In2TaNbP4Br4, 2D sheet; GGA-PBEsol (remark: doubtful: it includes the strain energy of another functional's geometry); alloy formation energy referenced to the corresponding InNbP2Br2 and InTaP2Br2 sheets -0.649 meV atom⁻¹